Calculated properties

Compound  Space group  Case  Method  Remark  Result
layered hexagonal (held flat) Al0.67Sc0.33N with Ga on 8.33% of the cation sites  -  clamped to the wurtzite phase's (0001) plane at +2% biaxial strain, one quasi-random Al28Sc16Ga4N48 cell  r²SCAN+rVV10  -  crystal volume per cation-sublattice site 21.30 Å^3; axial ratio 1.330; mean biaxial stress (tension positive) -13.5 GPa
amorphous InGaZnO_x (In/Ga/Zn molar ratio 2/1/1)  -  In atom (neighbours O at 2.08, 2.13, 2.16, 2.19 and 2.19 Å; nearest metal Zn at 3.12 Å; 4.81 Å from the defect) at an O vacancy (charge +1; the missing O was bonded to 1 In and 2 Ga; nearest metals Ga at 1.8 Å, In at 2.0 Å, Ga at 2.2 Å, Zn at 3.4 Å and In at 3.6 Å)  LAK on r²SCAN geometries  not checked against measurements; a learned potential made the glass; the isotropic part lacks core polarization; this form is never the stable one in HSE06  isotropic hyperfine parameter a for In-115 100 MHz; ¹¹⁵In hyperfine coupling tensor principal component (smallest in magnitude) 97.0 MHz; ¹¹⁵In hyperfine interaction along the principal axis of second-strongest coupling 98.0 MHz; strongest principal hyperfine coupling to the indium-115 nucleus 106 MHz
amorphous SiO2 surface with an OH density of 4.1 nm⁻²  -  reaction O-H* + HfCl4 → O-HfCl3* + HCl at a full inhibitor layer of 1,3-dimethylimidazol-2-ylidene (bound by IMe + H* → C5H9N2*; 0.7 per nm²), 10 Pa gas pressure, 1.45 nm² cell  transition-state theory on ωB97M-V//r²SCAN+rVV10  not checked against measurements; one patch of a glass that a learned potential made; the slab has a lower form; with estimated vibrations  Arrhenius activation energy at 250 °C, relative to the adsorbed state 0.90 eV; log10 of the rate constant from the adsorbed state in s⁻¹ at 250 °C 4.4; log10 of the rate constant of the reverse reaction in s⁻¹ at 250 °C 8.9; Arrhenius activation energy for product desorption into the gas phase at 250 °C 0.29 eV; log10 k_des (k_des in s⁻¹) for the gaseous product at 250 °C 12.9; decadic logarithm of the reaction probability per incident molecule at 250 °C 0.0
amorphous HfO2 layer between (110)-oriented tungsten electrodes with an additional 6.2 oxygen atoms per square nanometre  -  mean line of the regular W atoms inside the electrode in a stack  LAK ΔSCF on r²SCAN geometries  one small model of the interface; the stack has a lower, rebuilt form  W 4f7/2 BE (vs. EF, calibrated to one measured line) 31.16 eV
polar orthorhombic (Pca21) Hf0.5Zr0.5O2 with Mg on 3.12% of the cation sites and compensating vacancies on 1.56% of the O sites  -  epitaxially strained to the (111) plane of the polar phase at 0% biaxial strain, in its own lowest-energy orientation, single Zr16Hf15MgO63 SQS  r²SCAN+rVV10  -  effective coordination number of O 3.4; average bond length lav of O 2.135 angstrom
TiN(111) covered by 2/3 ML O + 1/3 ML OH, both on the N sites that continue the bulk lattice  -  Sn atom (in C6H20N3Sn, which has no bond to the surface; bonded to 3 N) of reacted Sn(NMe2)4 (split into C6H20N3Sn (with H2 from the slab, with no bond to the surface) and C2H7N (with H from the slab, with no bond to the surface)), θ = 1.08 nm⁻²  r²SCAN ΔSCF on r²SCAN+rVV10 geometries  not checked against measurements; an idealized termination; other products may be lower  initial-state part of the Sn 3d5/2 shift (relative to Sn bonded to 4 N in gaseous Sn(NMe2)4, after adding the adsorbate-free surface's work function) -0.25 eV
gold  -  Rh_Au  r²SCAN  the same calculation in PBEsol missed its lab check  defect relaxation volume -3.8 Å^3; dE_f/dε for biaxial strain in the (111) plane, tension positive 20 meV/%; formation energy change per unit tensile strain under [100] uniaxial stress 2 meV/%
net ALD reaction Ni(PF3)4(g) + 2 SiH2I2(g) → NiSi2(s) + 4 HI(g) + 4 PF3(g)  -  -  ωB97M-V with measured sublimation enthalpies and rev-vdW-DF2's formation energy of the solid  this method missed its lab check  ΔrH(298 K) 2.20 eV
V_O centre in the near-interface region of the Al2O3/4H-SiC(0001) system  -  depth 3.1 Å in a-Al2O3 from interface 2 with the C face (000-1) of 4H-SiC, site with 3 Al neighbours  HSE  one site in one model; a nearby site is lower; a lower state of another sort isn't counted; a lower structure may be missing; this method missed its lab check  spacing of the (q/q−1) and (q+1/q) charge transition levels, U_eff = ε(q/q−1) − ε(q+1/q), at q = +1 0.50 eV
tin-doped InAs (F-43m) with a dopant concentration of 5.6×10²⁰ atoms/cm³ (3.12% of the indium replaced)  -  neutral dopants in a periodic supercell, lattice constants fixed at the undoped r2SCAN+rVV10 values, without SOC  LAK on r²SCAN geometries  not checked against measurements  zone-folding-corrected Fermi velocity ratio vF(doped)/vF(undoped band) 0.95; Bloch character of the unfolded band at the Fermi energy 75 %; Sn character of the band at the Fermi surface 6.1 %; projected weight of the undoped band on the atom to be replaced, at the Fermi surface 1.9 %
scandium trialuminide  Pm-3m  Cl_i, p(Cl2) = 1 bar, compound formation neglected  RPBE on rescaled r²SCAN geometries  not checked against measurements  log₁₀ ceq (dissolved Cl atoms per host atom, T = 100 °C) -49.8; log₁₀ ceq (dissolved Cl atoms per host atom, T = 400 °C) -29.1; log₁₀ ceq (dissolved Cl atoms per host atom, T = 800 °C) -19.5
a free-standing (-111) film of 2 cation layers cut from monoclinic (P21/c) Hf0.5Zr0.5O2  -  Hf and Zr in alternate planes, bare  r²SCAN+rVV10  this method missed its lab check  expansion (+) or contraction (−) of the 1–2 cation layer spacing relative to bulk (numbering starts at the face with the higher vacuum level) 0.8 %
isolated slab with 6 metal-atom layers built from bulk ferroelectric Pca21 HfO2 in the (010) orientation  -  c as the polar axis, uptake of 1 H2O per surface in a 26 Å² cell  r²SCAN+rVV10  not checked against measurements; sensitive to the arrangement of H  absolute vacuum-level difference between the two surfaces 0.01 eV; ionisation energy minus that of the adsorbate-free film (taken from the bulk valence band edge, mean of both sides) -0.88 eV
silicon  -  C_Si-N_Si complex, charge 0, spin 1/2, about C3v symmetry, nucleus: Si with 4 Si at 2.35 to 2.40 Å, 3.74 Å from the atom with the most spin, mean of 6 alike  HSE  sensitive to the k-mesh  site spin magnetisation (Voronoi-cell integration) 0.012 electrons; s-orbital spin population in the atom's PAW sphere 0.001 electrons; integrated p spin density inside the atomic PAW sphere 0.005 electrons
O-vacancy defect near the interface of an amorphous ZrO2 film on amorphous Al2O3  -  5.2 Å from interface 2 in a-Al2O3, coordinated by 3 Al  HSE  one site in one model; a lower structure may be missing; this method missed its lab check; includes rebonding  mass-weighted atomic displacement on charge capture or emission, ΔQ (+2/0) 11.9 amu^½ Å
H_O in a-GaZnO (Ga:Zn = 5:1)  -  two H–Ga bonds (1.63 Å, 2.08 Å), first O neighbour of H at 2.34 Å, defect in the -1 charge state  r²SCAN  a learned potential made the glass; this method's wavenumbers just missed their lab check  highest H vibrational frequency in the harmonic approximation 1611 cm⁻¹; Bader charge of H -0.47 e
gas-phase ligand exchange ScCp3 + Al(CH3)3 → Sc(CH3)Cp2 + Al(CH3)2Cp  -  -  ωB97X-D3(BJ)  -  Sc–C internuclear separation for the new bond in the first-listed product 2.22 angstrom; Mayer bond order (MBO) of the newly formed Sc–C bond in the first product 1.03; Hirshfeld charge of Sc in the first product 0.47 e; r(Al–C) for the bond formed in the second product 2.26 angstrom; MBO of the newly formed Al–C bond in product 2 1.88; Hirshfeld (stockholder) charge on the second product's Al atom 0.50 e
Al(CH3CH(CH2)CH3)3 adsorbed on Al-terminated θ-CuAl2(001) precovered with 1.6 acac per nm²  -  1.83 nm² cell, acac: acetylacetonate  rev-vdW-DF2  -  net adsorbate charge (Bader partitioning of the electron density) -0.43 e; ΔΦ (after minus before adsorption) 0.02 eV; top harmonic vibrational frequency of the adsorbed species 3014 cm⁻¹
HCl on non-crystalline Si3N4 with surface densities of 4.3 F and 4.3 NH per nm²  -  molecular adsorption, coverage 0.86 nm⁻²  HSE06-D3//r²SCAN+rVV10  not checked against measurements; one small patch, and a learned potential made the glass; the surface is metastable, as it has a lower form  adsorption energy E_ads (negative = exothermic) -0.50 eV
monoclinic zirconium oxide  P21/c  As_Zr, -2 charge state, S = 1/2, symmetry close to C1  DD-PBE0 on HSE06 geometries  this charge is never the stable one  summed spin population Σρ(As) 0.60 electrons; summed spin population Σρ(O) 0.32 electrons; summed spin population Σρ(Zr) 0.08 electrons
*TiBr4 + *AlH3 → *AlH3Br + *TiBr3 on Al-terminated Al3Ti(110)  -  -  optB88-vdW//rev-vdW-DF2  this method puts whole depositions too far uphill; the program warned about an electronic state  surface reaction energy ΔE, each adsorbate in its own cell 0.13 eV
gas-phase reaction P(iBu)3 → PH(iBu)2 + Me2C=CH2  -  -  PBE0-D3(BJ)  not checked against measurements  ΔH(298 K) of reaction 105.0 kJ mol⁻¹; entropy change of the reaction at 298 K and 1 bar 189 J/(mol K)
amorphous SiC:H dielectric whose H atomic fraction is 42% (represented by Si40C44H60)  -  reaction Si-H + HCl → Si-Cl + H2 of one molecule with one Si-H bond, at one 1.49 Å bond picked for a low transition state and for a low product, with the attacked Si bonded to 1 H and 3 C, and the leaving H to 1 Si  r²SCAN+rVV10  this method missed its lab check on reaction energies; the glass is a bond-switching model  energy of reaction (referenced to the free gas and pristine glass, with the byproduct desorbed to the gas phase, negative when favorable) -1.11 eV
Ag on Cu's site in amorphous Cu50Ta50  -  mean over sites  r²SCAN  not checked against measurements; a learned potential made the glass; only 2 sites gave a value  substitutional defect formation energy (bulk Ag and bulk Cu reservoirs) 0.96 eV